First-principles data

According to PBEsol, a neutral Sb-on-As antisite (site 3 of 5) in Ga2Al6As5Sb3 in Cm (48-atom cell, from the pure elements) (remark: doubtful: it relaxed to a cell whose proportions differ from the given one's by over 8%) has a formation energy of 0.64 eV.

According to r2SCAN+D3(BJ), the point defect Vac(S) (q = 0) (site 3 of 5) in Hf5S5Se3Te2 in Cm (30-atom cell, from the pure elements) has a formation energy of 4.76 eV.